compound; symmetry; system; theory; remark; result
CuFeSe2; R-3m; started as C2/m; PET-OMat-S (machine-learned potential); -; E − E(R-3m) 0.00 meV per atom
O6PbSrZr2; P4/mmm, tetragonal; -; GGA-PBEsol; -; cell volume per atom 14 Å³ per atom
GaN4Sc2Y; R-3m, rhombohedral; ordering with R-3m symmetry, 40% of pairs unlike; GGA-PBE; -; energy difference ΔE with respect to the R3m arrangement having 20% dissimilar-atom pairs 6.013 meV per atom
CoHfSn; P-62c, hexagonal; -; GGA-PBE; -; highest spin moment of any atom 0.000 μ_B
AuInSn2; P4mm, tetragonal; -; PET-OMAD-S (machine-learned potential); -; bulk modulus B 61 GPa
MnNi6Pt; P4/mmm, tetragonal; -; PET-OMat-S (machine-learned potential); -; stiffness matrix element C44 116.2 GPa
O6Pb2TiZr; P4/mmm, tetragonal; -; HSE06 hybrid DFT; -; computed E_gap 2.9 eV
NbSe8W3; P-6m2, hexagonal; -; GFN1-xTB (tight binding); -; cell volume per atom 19 Å³ per atom
Fe3Li2O8Te; P6_3mc, hexagonal; (0001) in-plane biaxial strain of +3%; GGA-PBEsol; -; "DOS near E_F (about ±0.4 eV) 0.504 states/eV per atom; spin polarisation of the electronic states near the Fermi level -41.76 %; highest spin moment of any atom 3.769 μ_B"
O2SnZn; Pm, monoclinic; under an applied pressure of 12 GPa; r2SCAN+D3(BJ); -; "lattice constant a 4.549 angstrom; unit-cell edge length b 3.146 angstrom; lattice constant c 10.73 angstrom; mass density 7.042 g/cm^3; mean NN distance 2.025 angstrom; minimum distance from Zn to its nearest neighbors 1.966 angstrom"
KLaS6Sn2; P4/mmm, tetragonal; -; PET-OMat-S (machine-learned potential); -; softest optical mode frequency at q = 0 (negative if unstable) -80.51 cm^-1
SnC; F-43m; on the lattice of TiC; r2SCAN meta-GGA; -; effective mass of electrons 0.32 m₀
SnTe4Ti; P3m1, trigonal; -; MS2; -; DOS near E_F (about ±0.2 eV) 0.475 states/eV per atom
As2CdPb; P-4m2, tetragonal; under an applied pressure of 2 GPa; GGA-PBEsol; -; mean magnitude of the group velocity on the Fermi surface 4.246 10⁵ m/s
KMgN2Sc; P-4m2, tetragonal; +0.8% [001] uniaxial strain; GGA-PBEsol; without LO-TO splitting; highest Γ-point phonon frequency 504 cm^-1
NbSi2Ti; R-3m, rhombohedral; -; PET-MAD-S 1.6 (machine-learned potential); -; "G_Hill 53.26 GPa; E_VRH 141.0 GPa; stiffness matrix element C11 207.0 GPa; stiffness matrix element C12 73.41 GPa; stiffness matrix element C13 118.2 GPa; stiffness matrix element C33 163.3 GPa"